DFT results

Within the learned potential PET-MAD, at its own relaxed structure and not DFT's, Ir2Zn3Sn2 intermetallic (P63/mmc) is found to have a MLIP-relaxed volume of 17.34 A^3/atom, a formation energy ΔEf with structures relaxed and evaluated by a machine-learned interatomic potential of -0.165 eV atom⁻¹ and a MLIP energy above competing phases (MLIP-relaxed structures) of 144 meV atom⁻¹.
iron monoaluminide(100) (P4/mmm) was studied in DFT (r2SCAN), where its surface energy σ equals 2.28 J/m2.
Within DFT (r2SCAN), Mg6Sc7Ti5S24 (magnesium scandium titanium sulfide) (P-3m1) is found to have a calculated density of 2.79 g/cc, an E_hull (compound itself excluded from the hull) of 30 meV atom⁻¹, a cohesive energy of the solid of 5.02 eV atom⁻¹ and a DOS at the Fermi level of 0.19 per eV per atom.
Within DFT (r2SCAN), TbFeO3 (Pnma) (remark: 4f moments left out) is found to have a maximum local moment m_max of 3.80 μB, a saturation magnetization of 0.00 T and a ferromagnetic stabilization energy relative to the lowest competing magnetic order of -283 meV per magnetic atom. In the lab, it shows an ordered moment of 8.6 μB (for Tb, 1.5 K) and a saturation magnetisation of 0.0137 T (orthorhombically distorted perovskite).